| formula | space group | case | functional | remark | result |
|---|---|---|---|---|---|
| monoclinic TlAgRb$_{2}$F$_{6}$ | C2/m | +2% [100] uniaxial strain | GGA-PBEsol | - | strain energy 0.510 meV per atom; tension-positive uniaxial stress 0.546 GPa |
| PbFCl-type LaSF | - | +0.5% isotropic strain within the (001) plane | PET-MAD-S 1.6 (machine-learned potential) | - | strain energy 0.444 meV per atom; direction-averaged in-plane stress σ$_{ip}$ (positive for tension) 0.738 GPa |
| SrPbSn2O6 | I-42m | +1.5% biaxial strain in the (100) plane | PET-MAD-S 1.6 (machine-learned potential) | - | strain energy 5.351 meV per atom; direction-averaged in-plane stress σ$_{ip}$ (positive for tension) 4.168 GPa |
| perovskite-type Mn4C | Pm-3m | +3.6% uniaxial strain along [001] | SevenNet-l3i5 (machine-learned potential) | - | strain energy 11.72 meV per atom; tension-positive uniaxial stress 7.797 GPa |
| SrCu2GeS4 | P3221 | +4.5% uniaxial strain along [11-20], other dimensions held | r²SCAN | - | strain energy 12.42 meV per atom; tension-positive uniaxial stress 4.274 GPa |
| orthorhombic AlRuCo$_{3}$Ti$_{3}$ | C222$_{1}$ | [100], [010] shear strain component = +6.75% | r²SCAN | doubtful | strain energy 20.17 meV per atom; shear stress τ 7.237 GPa |
| orthorhombic SnPb$_{3}$Se$_{3}$Te | Amm2 | -1% isotropic strain within the (001) plane | GFN1-xTB (tight binding) | - | strain energy 2.990 meV per atom; direction-averaged in-plane stress σ$_{ip}$ (positive for tension) -1.880 GPa |
| tetragonal GaIn$_{4}$Au$_{3}$Ba$_{2}$ | P$\bar{4}$m2 | -1.5% isotropic strain within the (100) plane | r²SCAN | doubtful | strain energy 3.908 meV per atom |
| Zr2HfS2Se4 | P3m1 | -0.75% biaxial strain in the (0001) plane | rVV10 | - | strain energy 1.265 meV per atom; direction-averaged in-plane stress σ$_{ip}$ (positive for tension) -1.056 GPa |
| orthorhombic AlW$_{5}$Ti$_{6}$ | Immm | +1.5% [100] uniaxial strain | PET-OMat-S (machine-learned potential) | - | strain energy 0.877 meV per atom; tension-positive uniaxial stress 1.220 GPa |
| tetragonal GaCo$_{2}$Mn$_{4}$Si | P$\bar{4}$m2 | -1.2% isotropic strain within the (001) plane | PET-OMat-S (machine-learned potential) | - | strain energy 2.826 meV per atom; direction-averaged in-plane stress σ$_{ip}$ (positive for tension) -3.308 GPa |
| orthorhombic Bi$_{2}$SnBa | Cmcm | +1% isotropic strain within the (100) plane | MACE-MPA-0 (machine-learned potential) | - | strain energy 0.583 meV per atom; direction-averaged in-plane stress σ$_{ip}$ (positive for tension) 0.264 GPa |